HfO₂/SiO₂ on Si₀.₇₅Ge₀.₂₅(001) pseudomorphically strained to Si, Ge atom (bonded to 3 Si at 2.38 to 2.48 Å; 2.2 Å from the defect's centre; 3.2 Å into the Si0.75Ge0.25 from the Si0.75Ge0.25/SiO2 interface at the channel's upper face) at a Si vacancy (charge -1; spin moment 1 μB; 1.7 Å into the Si0.75Ge0.25 from the Si0.75Ge0.25/SiO2 interface at the channel's upper face) in a stack; HSE06 (remark: one small model of the interface; the alloy is an ordered stand-in; atoms move off their sites); ground-state intrinsic atomic orbital charge q_IAO of Ge -0.26 e
heteroepitaxial Si₀.₅Ge₀.₅ on Si(001) constrained to the substrate's in-plane lattice constant, Ge atom (bonded to 2 Si at 2.39 to 2.62 Å and 2 Ge at 2.45 to 2.51 Å; 3.5 Å from the defect's centre; 2.4 Å into the Si0.5Ge0.5 from the interface) at a Ge vacancy (charge -2; 4.9 Å into the Si0.5Ge0.5 from the interface) in a stack; HSE06 (remark: one small model of the interface); ground-state intrinsic atomic orbital charge q_IAO of Ge -0.12 e